Computed values

MnSbO4 (space group I41md); r2SCAN+U; size of the spin moment per manganese atom with spin-orbit interaction included: 3.40 μ_B; total m_s (with SOC): 4.00 μB per formula unit
RaPuS3 (space group Pnma); r2SCAN+rVV10; magnetic moment on the plutonium atom: 3.97 μ_B